Computed values

Within HSE06 hybrid DFT, interstitial H near the interface of Al2O3 on 4H-SiC(0001) (4.9 Å into the amorphous Al2O3 from interface 1, the Si face, (0001), of 4H-SiC against Al2O3, bonded to 1 O at charge +1, bonded to 2 Al at charge -1) (remark: one site in one model; its depth differs with its charge; this method missed its lab check) is found to have a transition level above valence band of 4H-SiC (+1/-1) of 1.94 eV, a transition level below conduction band of 4H-SiC (+1/-1) of 1.20 eV, a transition level above valence band of amorphous Al2O3 (+1/-1) of 4.00 eV and a transition level below conduction band of amorphous Al2O3 (+1/-1) of 1.44 eV.
Within HISS, interstitial C near the interface of SiO2 on 4H-SiC(1-100) (0.1 Å into the amorphous SiO2 from interface 1, bonded to 1 C + 1 O + 1 Si at charge +2, bonded to 1 C + 3 Si at charge -2) (remark: one site in one model; a metastable level in HSE06; the same calculation in HSE06 missed its lab check) is found to have a transition level above valence band of 4H-SiC (+2/+1) of 1.19 eV.